Calculated properties

Compound & Space group & Method & Remark & ΔH_f [eV/atom] \\
\hline
YV2Al4 & I4/mmm, #139 & SOGGA & doubtful: it includes the strain energy of another functional's geometry & -0.34 \\
ordered Ba0.75Ca0.25S & Cmmm, #65 & HSE06 & - & -2.25 \\